Within HSE06 on r2SCAN geometries, an O atom (bonded to 3 In and 1 Ga at 1.97 to 2.30 Å) in amorphous InGaO_x (In/Ga = 3/1) (quenched, defect-free, sample ID 2) (remark: such values missed their lab check; a learned potential made the glass) is found to have a ¹⁷O C_Q of 2.40 MHz.
An Ag interstitial in wurtzite AlN was studied in r2SCAN (remark: this charge state isn't settled), where its shortest Ag–N separation, defect charge +2 equals 2.05 Å, its shortest Ag–N separation, defect charge +1 equals 2.05 Å, its shortest Ag–N separation, defect charge 0 equals 2.08 Å and its shortest Ag–N separation, defect charge -1 equals 2.07 Å.
Within r2SCAN, zinc-blende-type ZnO alloyed with Mg at a cation fraction of 75% (zero pressure, one Mg36Zn12O48 SQS) (remark: not checked against measurements) is found to have a relative energy (wurtzite phase = 0) of 52.5 meV per formula unit.
Within r2SCAN+rVV10, (1-ethyl-1,4-cyclohexadiene)(ethylbenzene)ruthenium adsorbed on a full inhibitor layer of ethanol (bound by EtOH → C2H5O* + ½ H2; 5.7 per nm²) on clean Ru(0001) (surface cell area 1.57 nm²) (remark: not checked against measurements) is found to have an adsorption energy for molecular (undissociated) adsorption, negative if favorable of -0.76 eV.
the gas-phase reaction Si(iBu)(NMe2)3 → Si(NMe2)3 + iBu was studied in r2SCAN-D4//PBE0-D3(BJ), where its bond dissociation enthalpy at 298 K equals 332.8 kJ mol⁻¹.
Within transition-state theory on rev-vdW-DF2//r2SCAN+rVV10, the reaction SiH3Cl(g) → SiH2Cl* + H* (dissociative adsorption) at neighbouring atoms of two dimers in one row (bare Si and bare Si) on bare Si(001)-2×1 surface (2.36 nm² supercell) (remark: r2SCAN+rVV10 missed its lab check on barriers; the path was followed in a higher electronic state) is found to have a log₁₀ of the first-order rate constant for reaction from the adsorbed state, in s⁻¹, at 800 °C of 11.2 and a log₁₀ of the first-order rate constant for reaction from the adsorbed state, in s⁻¹, at 1000 °C of 11.5.
Ga-site Ba in cubic GaAs (q = -1, Ba relaxed off-site, no electron–phonon scattering, defect density 1e20 cm⁻³) was studied in PBEsol (partly with r2SCAN force constants) + T-matrix and Boltzmann transport (remark: the same calculation in r2SCAN missed its lab check on dopants that give free carriers; the defect's scattering is probably a little low; from a small supercell, whose images affect the defect strongly; rough, as an atom is too loosely held to be harmonic), where its average phonon-defect scattering rate at 0.5 THz equals 150 ns⁻¹, its average phonon-defect scattering rate at 1 THz equals 12 ns⁻¹, its average phonon-defect scattering rate at 1.5 THz equals 110 ns⁻¹, its average phonon-defect scattering rate at 2 THz equals 92 ns⁻¹, its average phonon-defect scattering rate at 3 THz equals 69 ns⁻¹ and its average phonon-defect scattering rate at 4 THz equals 90 ns⁻¹.
Within HSE06, Al-site Mg in α-Al2O3 (ground-state structure at each charge state q) (remark: the supercell may bias an open shell's anisotropy; not checked against measurements) is found to have a (+1/0) charge transition level above the VBM at -1.5% hydrostatic volume change of 0.242 eV, a (+1/0) charge transition level above the VBM at +1.5% hydrostatic volume change of 0.324 eV, a (+1/0) charge transition level above the VBM at +2% biaxial strain in the (001) plane of 0.221 eV, an ε(+1/0) − E_VBM for the lowest-energy orientation under [100] uniaxial stress at -1% strain of 0.276 eV and an ε(+1/0) − E_VBM for the lowest-energy orientation under [100] uniaxial stress at +1% strain of 0.274 eV.
Si-site Fe in α-quartz SiO2 (spin state with total moment 5 μB for defect charge -1 and 4 μB for defect charge -2) was studied in HISS (remark: such values missed their lab check), where its photoluminescence linewidth at 0 K for recombination of a valence-band hole with the defect in charge state -2 equals 0.66 eV.
Within HSE06 on r2SCAN geometries, an O atom (bonded to 1 In, 1 Ga and 1 Zn at 1.80 to 2.09 Å) in a-InGaZnO4 (low density, 5.24 g/cc) (quenched, defect-free, sample ID 6) (remark: such values missed their lab check; a learned potential made the glass; the sign means little, as η is near 1) is found to have a ¹⁷O C_Q of 4.80 MHz.
Within RPBE ΔSCF on r2SCAN+rVV10 geometries, a Cu atom (bonded to 2 N; one of 2 alike) of gaseous (N,N'-diisopropylacetamidinato)copper dimer ([Cu(iPr-amd)]2) (isolated molecule) (remark: its lab check passed, but lacked some of these elements; less sure for a transition metal in a compound) is found to have a core-level Cu 2p3/2 binding-energy shift (relative to Cu bonded to 2 O and 2 C in gaseous Cu(hfac)(vtms)) of -2.14 eV.
a Ga vacancy plus added H near the amorphous Al2O3/amorphous InGa3Zn2O8 interface (2.2 Å deep in a-InGa3Zn2O8, measured from interface 1) was studied in HSE06 (remark: one site in one model; includes a wider rearrangement of the stack; not checked against measurements), where its passivation reaction energy referenced to H2 molecules, with the Fermi level at mid-gap of amorphous InGa3Zn2O8 (negative = exothermic) equals -2.18 eV.